First-principles data

According to revTPSS, CsCl-type MnHg has an electronic DOS in a window of about ±0.4 eV centered on the Fermi energy of 0.549 states/eV per atom and a max. atomic spin moment ms of 3.877 μB. As measured, it has an ordered moment of 3.9 μB (for Mn, neutron diffraction).